First-principles data

DFT-r2SCAN gives ScZrInN in P63mc a magnetic moment of 0.00 μB/atom.

DFT-r2SCAN gives Hf2BBi in P63/mmc a magnetic moment of 0.00 μB/atom.

DFT-r2SCAN predicts that LiGa in P4/mmm has a magnetic moment of 0.00 μB/atom.

DFT-r2SCAN predicts that LuAcS3 in Pnma has a magnetic moment of 0.00 μB/atom.

DFT-PBEsol gives BaMgGa in P4/nmm a magnetic moment of 0.00 μB/atom.

r²SCAN+rVV10 predicts that ScZrTc in P4/nmm has a magnetic moment of 0.00 μB/atom.

r²SCAN+rVV10 predicts that Hg3Zn2(PO4)2 in P2_1/c has a magnetic moment of 0.00 μB/atom.

DFT-r2SCAN gives Th3Si3PH2 in P-62m a magnetic moment of 0.00 μB/atom.

DFT-PBEsol predicts that niobium monotelluride (NbTe) in Fm-3m (remark: the magnetic order is undecided) has a magnetic moment of 0.00 μB/atom.

DFT-r2SCAN predicts that BePdS2 in P4_2/mmc has a magnetic moment of 0.00 μB/atom.

r²SCAN+rVV10 gives Cs3Cd2I2Br5 in I4/mmm a magnetic moment of 0.00 μB/atom.

DFT-r2SCAN gives beta-MgAgSb in P4/nmm a magnetic moment of 0.00 μB/atom.

r²SCAN+rVV10 predicts that NbS2Br2 in C2/m has a magnetic moment of 0.00 μB/atom.

r²SCAN+rVV10 gives SiO2 in P21/c a magnetic moment of 0.00 μB/atom.

DFT-PBEsol predicts that YMgHgIn in F-43m has a magnetic moment of 0.00 μB/atom.

DFT-r2SCAN predicts that LiBaSn3 in R-3m has a magnetic moment of 0.00 μB/atom.

r²SCAN+rVV10 gives K2SnSe3 in P2_1/c a magnetic moment of 0.00 μB/atom.

DFT-r2SCAN gives Ca3C3O in P4/mmm a magnetic moment of 0.00 μB/atom.

r²SCAN+rVV10 gives Rb2NaCuS2 in Ibam a magnetic moment of 0.00 μB/atom.

DFT-PBEsol gives AlTaTe in P4/nmm a magnetic moment of 0.00 μB/atom.

r²SCAN+rVV10 predicts that ZrReRuAl in F-43m (remark: the magnetic order is undecided) has a magnetic moment of 0.00 μB/atom.

DFT-r2SCAN gives KZnGe in P4/nmm a magnetic moment of 0.00 μB/atom.

DFT-r2SCAN gives SrBi2O3(TeO3) in Cmc2_1 a magnetic moment of 0.00 μB/atom.

DFT-r2SCAN predicts that Sc3Ir3SnP2 in P-6 has a magnetic moment of 0.00 μB/atom.

DFT-r2SCAN predicts that Zr2Nb3Mo in R-3m has a magnetic moment of 0.00 μB/atom.

rev-vdW-DF2 predicts that LiBiTe2 in R-3m has a magnetic moment of 0.00 μB/atom.

r²SCAN+rVV10 predicts that K3In2As3 in Cmce has a magnetic moment of 0.00 μB/atom.

r²SCAN+rVV10 gives RbSrCl3 in Pnma a magnetic moment of 0.00 μB/atom.

r²SCAN+rVV10 predicts that Cs2H(SH) in I4/m has a magnetic moment of 0.00 μB/atom.

r²SCAN+rVV10 predicts that Ac2Ni2Cl in P-6m2 has a magnetic moment of 0.00 μB/atom.

r²SCAN+rVV10 predicts that CaInSeBr3 in P3m1 has a magnetic moment of 0.00 μB/atom.

r²SCAN+rVV10 predicts that thallium monofluoride (TlF) in Fm-3m has a magnetic moment of 0.00 μB/atom.